r²SCAN+rVV10 gives HfO₂ in the centrosymmetric, antipolar orthorhombic Pbca structure (clamped to the polar phase's (001) plane at 0% biaxial strain, in its own lowest orientation) (remark: not checked against measurements) a shortest edge length of the pseudo-cubic unit cell of 4.996 angstrom, a bpc (apc ≤ bpc ≤ cpc) of 5.019 angstrom and a longest edge of the pseudocubic cell of 5.231 angstrom.
DFT-LDA predicts that monoclinic (P21/c) Hf0.5Zr0.5O2 with W on 6.25% of the cation sites and compensating vacancies on 3.12% of the cation sites (stress-free, one quasi-random Zr15Hf14W2O64 cell) (remark: not checked against measurements) has a shortest edge length of the pseudo-cubic unit cell of 5.060 angstrom, a bpc (apc ≤ bpc ≤ cpc) of 5.139 angstrom and a longest edge of the pseudocubic cell of 5.224 angstrom.